DFT results

ZrH₂B₂O₄ (P4̄m2) by HSE06 hybrid DFT -> calculated minimum direct band gap 5.63 eV
tristrontium dibismuthide (R3̄c) by DFT (PBE) -> volumetric mass density 4.83 g cm⁻³, energy relative to competing phases 63 meV per atom, cohesion energy 2.82 eV/atom
praseodymium mononitride (P6₃/mmc) by DFT (PBE) (remark: 4f moments left out) -> total magnetic moment per atom 0.00 μB per atom
SrCaCu4S4 (P-3m1) by r2SCAN+rVV10 -> volumetric mass density 4.82 g cm⁻³, energy relative to competing phases 29 meV per atom, cohesion energy 4.40 eV/atom
elpasolite Cs₂NaScF₆, treated as non-magnetic by r2SCAN meta-GGA -> V/N 17.2 A^3/atom
IrO(OH) (Pmn2₁) by r2SCAN+D4 -> volumetric mass density 11.15 g cm⁻³, energy relative to competing phases 110 meV per atom
CdIn₂SnSe₄ (I4̄2m) by r2SCAN+rVV10 -> total magnetic moment per atom 0.00 μB per atom
Pr₄Lu₂O₉ (C2/m) by r2SCAN meta-GGA -> ΔHf -3.65 eV/atom
CaH(BH₄) (Pmn2₁) by HSE06 hybrid DFT -> calculated minimum direct band gap 4.96 eV
disodium telluride (Fm3̄m) by G0W0 with the Bethe-Salpeter equation (from r2SCAN) -> calculated optical bandgap at the G0W0/BSE level 3.77 eV, lowest direct excitonic transition energy from G₀W₀ and the Bethe–Salpeter equation 3.77 eV, lowest singlet exciton binding energy based on G0W0 quasiparticle energies 0.25 eV
B₃O₄Cl (C2) by r2SCAN+rVV10 -> elastic shear modulus 19 GPa, Young's modulus 46 GPa
LiRhPtZn (F4̄3m) by r2SCAN meta-GGA -> volumetric mass density 11.76 g cm⁻³, energy relative to competing phases 86 meV per atom, cohesion energy 3.99 eV/atom, density of states at the Fermi energy 0.45 per eV per atom
CoRhPt₂Sn₄ (P2/m) by r2SCAN meta-GGA -> elastic shear modulus 50 GPa, Young's modulus 133 GPa
TaNb₄OsSi₂ (I4/mcm) by DFT (PBE) -> ΔHf -0.42 eV/atom
LaNiO₃ (R3̄c) by r2SCAN meta-GGA -> highest magnetic moment on any atom 0.98 μ_B, volume magnetization μ0M 0.21 T, magnitude of the spin polarisation of the Fermi-level density of states 100 %, energetic preference for ferromagnetism over the lowest-lying alternative ordering 12.6 meV per magnetic atom
Mn₂F₅ (C2/c) by PBE+U -> total magnetic moment per atom 1.29 μB per atom